Computed values

formula	case	functional	remark	result
H interstitial near the Al$_{2}$SiO$_{5}$/GaN(0001) interface	5.0 Å into the amorphous Al2SiO5 from interface 1, the Ga face, (0001), of GaN against Al2SiO5, bonded to 1 O at charge +1, bonded to 1 Si at charge -1, Fermi level at the VBM of GaN, against H2 molecules	HSE06	one site in one model; not checked against measurements	formation energy (charge +1) -3.26 eV; formation energy (charge -1) 3.26 eV
CH$_{2}$OH on the hfac-covered Rh(211) surface (1.7 hfac nm⁻²)	1.78 nm² cell, hfac: hexafluoroacetylacetonate	RPBE//rev-vdW-DF2	the same calculation in rev-vdW-DF2 missed its lab check on clean surfaces; the layer has a lower arrangement that the search missed; the search may have missed a lower arrangement of the layer	formation energy (against CH4(g), H2O(g) and H2(g)) 1.26 eV
N at the O site near the SiO$_{2}$-on-GaN polar-face interfaces	1.3 Å into the amorphous SiO2 from interface 1, the Ga face, (0001), of GaN against SiO2, at a site bonded to 1 Ga + 1 Si, Fermi level at the VBM of GaN, against N2 molecules and O2 molecules	HISS	one site in one model; includes a wider rearrangement of the stack; not converged with the cell's size; not checked against measurements	formation energy (charge +3) 0.86 eV
V_In near the interface of coherently strained In$_{0.5}$Ga$_{0.5}$As on InP(001)	2.2 Å into the In0.5Ga0.5As from interface 1, at a site bonded to 4 As, Fermi level at the VBM of In0.5Ga0.5As, against tetragonal In	r2SCAN	one site in one model; the defect moves or rebonds away from this site; not checked against measurements	formation energy (charge +3) 3.57 eV; formation energy (charge +2) 3.44 eV; formation energy (charge +1) 2.86 eV
H-occupied O vacancy in amorphous In-Nb oxide with In:Nb = 5:1	mean over sites, Fermi level at the conduction band minimum, against ½O2 and ½H2	HISS	a learned potential made the glass; not checked against measurements; single trapped electrons weren't searched, and may be lower in hybrids; some of its traps are shallow in r2SCAN, and may ionise in a larger cell	formation energy (charge -1) 4.59 eV
interstitially incorporated H close to where the HfO$_{2}$/SiO$_{2}$ stack meets a strained Si$_{0.75}$Ge$_{0.25}$(001) layer pseudomorphic to Si	1.4 Å into the amorphous SiO2 from interface 1, the upper (001) face of Si0.75Ge0.25 against SiO2, bonded to 2 Si at charge +1, bonded to 1 Si at charge -1, Fermi level at the VBM of Si0.75Ge0.25, against H2 molecules	HSE06	one site in one model; its rebonding leaves an atom further out short of a bond; not checked against measurements	formation energy (charge 0) 1.08 eV; formation energy (charge -1) 1.72 eV
CH$_{2}$C on N-precovered Ir(111) (3.9 N/nm²)	1.03 nm² cell	optB88-vdW//rev-vdW-DF2	the same calculation in rev-vdW-DF2 missed its lab check on clean surfaces	formation energy (against CH4(g) and H2(g)) 1.84 eV; change in adsorption energy from the clean surface (positive if weaker) 0.40 eV
interstitial H near the interface of SiO$_{2}$ with Al$_{0.25}$Ga$_{0.75}$N of either polarity	3.4 Å into the Al0.25Ga0.75N from interface 1, the metal face, (0001), of Al0.25Ga0.75N against SiO2, bonded to 1 N at charge +1, bonded to 2 Al + 1 Ga at charge -1, Fermi level at the VBM of Al0.25Ga0.75N, against H2 molecules	HISS	one site in one model; the H stays a proton, with its electrons on the stack's own atoms; not checked against measurements	formation energy (charge 0) 2.61 eV